First-principles data

With r2SCAN, we obtain for Ag6ZnIn2 (space group P42/mnm) a volume of 17.9 Å³/atom.

With r2SCAN, we obtain for TaCrP (space group Pnma) (remark: metallic, and in good metals electrons carry most of the heat) an electronic thermal conductivity by Wiedemann Franz at 300 K (PBEsol) of 12 W/(m K), a bulk over shear modulus of 1.67, a longitudinal sound speed of 6.22 km/s, a transverse sound speed of 3.59 km/s, a mean sound speed of 3.98 km/s, a Debye temperature of 498 K and a minimum lattice thermal conductivity of 1.3 W/(m K).

With r2SCAN, we obtain for Cs2RbHg3F12 (space group C2) a nearest neighbours (Hg–F) of 2.01 Å, a nearest neighbours (Cs–F) of 2.87 Å and a nearest neighbours (Rb–F) of 2.89 Å.

With r2SCAN, we obtain for In3Al5O12 (space group Ia-3d) a quadrupole coupling size (O) of 0.318 MHz and a highest NQR line (O) of 0.086 MHz.

Calculations on Sc3MgGa12 (space group P4/mmm) with r2SCAN yield a reflectance (450 nm) of 74 %, a reflectance (550 nm) of 74 %, a reflectance (633 nm) of 73 % and a reflectance (650 nm) of 73 %.

Calculations on CoSeCl (space group P21/m) with r2SCAN+rVV10 shifted to the HSE06 gap yield a computed onset above band gap of 0.60 eV, an onset of direct absorption at 10 per μm of 2.90 eV, a direct absorption at 589 nm of 0.00 per μm and an efficiency of an ideal solar cell 0.5 μm thick by direct absorption of 7.2 %.

Calculations on Y5Pd4Zn (space group P4/mmm) with r2SCAN yield a plasma frequency of 4.77 eV, a rms Fermi velocity of 5.58 ×10⁵ m/s, a resistivity times mean free path of 12.6 ×10⁻¹⁶ Ω m², a lowest plasma frequency of 4.48 eV, a highest plasma frequency of 4.90 eV and a resistivity times mean free path along best axis of 11.8 ×10⁻¹⁶ Ω m².

With r2SCAN with spin–orbit coupling, we obtain for BaMgB2O5 (space group C2) a valence spin splitting of 14 meV and a conduction spin splitting of 0.00 meV.

Calculations on Hf3Ti2As3 (space group P63/mcm) with r2SCAN yield a mean Bader charge (Hf) of 1.17 e, a mean Bader charge (Ti) of 1.02 e and a mean Bader charge (As) of -1.85 e.

With r2SCAN, we obtain for MnRhPtGa (space group Pmmm) a nearest neighbours (Mn–Pt) of 2.65 Å and a nearest neighbours (Rh–Ga) of 2.65 Å.

With r2SCAN+rVV10, we obtain for LuTeI (space group P3m1) an energy above hull of 45 meV/atom, a cohesive energy of 4.35 eV/atom, a density of 6.62 g/cm³ and a formation energy with spin-orbit coupling of -1.485 eV/atom.

With r2SCAN+rVV10, we obtain for Ba2InTiSe5 (space group Cmc21) a shear modulus of 24.5 GPa, a Young's modulus of 61.8 GPa, a Poisson ratio of 0.26, a density of 5.45 g/cm³, a hydrostatic bulk modulus of 42.2 GPa and a universal anisotropy index of 0.27.

Calculations on CsAcCoO4 (space group P21/m) with r2SCAN+U yield an electrons per atom (filled shells, Ac 5f) of 0.4, a band centre from the valence band top (filled shells, Ac 5f) of -1.92 eV, an electrons per atom (filled shells, O 2p) of 4.9 and a band centre from the valence band top (filled shells, O 2p) of -1.83 eV.

Calculations on La3Ni2Cu9 (space group Immm) with r2SCAN yield a width of hyperbolic range of 0.00 eV and a mean interband ε2 from 800 to 2500 nm of 43.

Calculations on MnFeSi2 (space group P4/mmm) with r2SCAN yield a colour CIELAB (L*) of 71, a colour CIELAB (a*) of -2, a colour CIELAB (b*) of -8 and a colour CIELAB (C*) of 8.

Calculations on hexagonal Cs2NaGaF6 with HSE06 yield a computed band gap of 8.62 eV.